First-principles data

Formula  Space group  Case  Theory  Remark  Result
TaCo2  Fd-3m, #227  Na dopant on a Co site, 1 of 16 replaced  HSE06  doubtful: it includes the strain energy of another functional's geometry  substitution energy 0.55 eV
Zr2VFe3 intermetallic  P63/mmc, #194  -  PBEsol+DMFT  -  largest lasting magnetic moment of any d shell in the paramagnetic regime 0.495 Bohr magnetons; largest instantaneous d-shell magnetic moment 1.875 Bohr magnetons
B11 TiAg  P4/nmm  Cu substituting for Ag, 1 in 16  PET-MAD-S 1.6 (machine-learned potential)  -  substitution energy 0.30 eV
V4AuSiC2  P-6m2, #187  -  vdW-DF-C09  -  density of states within about 0.2 eV of the Fermi energy 0.666 states/eV per atom